DFT results

Crystal  System  Method  Remark  EB(Cu 2p3/2) (EF = 0, calibrated to one experimental line) [eV]  Copper 2p3/2 core-electron binding energy shift (ΔCEBE) from the same level in the substrate [eV]
bare Cu(111)  surface Cu atom (bonded to 9 Cu, and to I of the adsorbate; level with the adsorbate-free surface's top heavy atom; one of 4 alike) beside intact adsorbed SiH2I2, coverage 1.14 per nm²  RPBE ΔSCF on r²SCAN+rVV10 geometries  its lab check passed, but had no case like this; partly dissociated, with a bond stretched by over 18%; at best metastable, as a reacted form is lower  932.72  -0.09